DFT results

At the transition-state theory on rev-vdW-DF2//r2SCAN+rVV10 level, the reaction aniline → NHPh* + H* (by N-H scission, opening one of the surface's Si-O bonds) on α-cristobalite SiO2(101) with 4.9 NH2 per nm² (1.63 nm² cell, gas at 10 Pa) (remark: this method missed its lab check on sticking probabilities; the product can fall back, so it assumes a further step that takes 1 s; the slab has a lower form; the surface is metastable, as it has a lower form; with estimated vibrations) shows a log10 of the site-normalised net rate (s⁻¹) at 150 °C, parallel reactions not considered of -23.3, a log10 of the site-normalised net rate (s⁻¹) at 250 °C, parallel reactions not considered of -21.6, a log10 of the site-normalised net rate (s⁻¹) at 350 °C, parallel reactions not considered of -20.4 and a log10 of the site-normalised net rate (s⁻¹) at 450 °C, parallel reactions not considered of -19.5.